formula, space group, system, theory, E_f [eV per atom]
monoclinic O13P4Sb2, C2/c, -, r2SCAN+rVV10, -2.1
TbRh2B2C, I4/mmm, -, r2SCAN, -0.7
tetragonal yttrium pyrogermanate, -, -, r2SCAN, -2.8
TiZrCu, I4/mmm, random alloy, r2SCAN, -0.1
Ca0.369Sr0.631O, Fm-3m, random solid solution, r2SCAN, -3.0
Pb0.891Mg0.109S, Fm-3m, random solid solution, r2SCAN+rVV10, -0.8
triclinic S3Sb8Se9, P-1, -, r2SCAN+rVV10, -0.3
Y2Sc2Ir7Ge6, Im-3m, random alloy, r2SCAN, -0.9
trigonal Bi3Cl7Se, P3m1, -, r2SCAN+rVV10, -1.1
monoclinic FMoO4Tm, C2/m, -, r2SCAN, -3.1
Zn0.255Cd0.745S, F-43m, random solid solution, r2SCAN, -0.8
Sb1.75Bi0.25Se3, Pnma, random solid solution, r2SCAN+rVV10, -0.3